{"formula": "rubidium indium phosphide RbInP", "sg": "#12", "case": "(010) surface, 10.4 Å thick", "xc": "optPBE-vdW", "ionisation energy [eV]": 2.88}
{"formula": "melilite-type Ba2CuGe2O7", "case": "(100) surface, 4.2 Å thick", "xc": "r2SCAN+rVV10", "ionisation energy [eV]": 4.92}
{"formula": "RbZnI3", "sg": "C2/m", "case": "(001) surface, 5.8 Å film", "xc": "DFT-PBEsol", "ionisation energy [eV]": 5.90}
{"formula": "CdSnZn2Te4", "sg": "I-4", "case": "(100) surface, 16.3 Å film", "xc": "hybrid DFT (HSE06)", "ionisation energy [eV]": 5.52}
{"formula": "cesium bromodiiodide (CsI2Br)", "sg": "#62", "case": "(010) surface, 13.1 Å thick", "xc": "r2SCAN+D4", "ionisation energy [eV]": 6.00}
{"formula": "Sr-Mg-Sn compound SrMgSn", "sg": "#62", "case": "(010) surface, 7.3 Å thick", "xc": "HSEsol", "ionisation energy [eV]": 3.67}
{"formula": "tin silicide SnSi3", "sg": "#59", "case": "(100) surface, slab thickness 6.0 Å, H-passivated", "xc": "HISS+SOC", "ionisation energy [eV]": 5.42}
{"formula": "W2SeTe3", "sg": "#8", "case": "atomically thin sheet, 4 monolayers", "xc": "MVS", "remark": "doubtful", "ionisation energy [eV]": 4.02}
{"formula": "In2PBi", "sg": "#122", "case": "(110) surface, 4.5 Å thick", "xc": "DFT (LDA)", "ionisation energy [eV]": 5.04}
{"formula": "Sr2AsCl", "sg": "R-3m", "case": "(11-20) surface, 6.7 Å film", "xc": "HISS", "ionisation energy [eV]": 3.68}
{"formula": "Li3YAs2", "sg": "P-3m1", "case": "(11-20) surface, 12.6 Å film", "xc": "DFT (LDA)", "ionisation energy [eV]": 4.02}
{"formula": "gallium aluminum arsenide Ga2AlAs3", "sg": "#157", "case": "(10-10) surface, 18.0 Å thick", "xc": "hybrid DFT (HSE06)", "ionisation energy [eV]": 5.43}